crystal, symmetry, case, method, remark, surface energy [J m⁻²]
Ga2AuBi3 intermetallic, No. 191, "(11-20)-oriented surface, 5.4 Å film", PET-OMat-S (machine-learned potential), -, 0.19
Al3PAs2, No. 156, "(11-20)-oriented surface, 8.0 Å film", r2SCAN+D3(BJ), doubtful: it includes the strain energy of another functional's geometry, 1.03
cadmium manganese telluride (CdMnTe2), No. 164, "(11-20)-oriented surface, 4.1 Å film", revPBE, doubtful: it includes the strain energy of another functional's geometry, -0.07
ordered Sc0.5In0.5N, No. 123, "(110)-oriented surface, 6.9 Å film", PET-OMat-S (machine-learned potential), -, 0.89
corundum-type indium sulphide, -, "(10-11)-oriented surface, 8.2 Å film", PBE, -, 0.06
PtSn4, Ccce, "(001) surface, 9.6 Å film", LDA, -, 0.88
manganese cobalt oxide (Mn2CoO3), No. 71, "(001)-oriented surface, 8.9 Å film", PET-OMat-S (machine-learned potential), -, 1.19
Hf2CN, No. 59, "(010)-oriented surface, 4.5 Å film", LDA, doubtful: it includes the strain energy of another functional's geometry, 2.27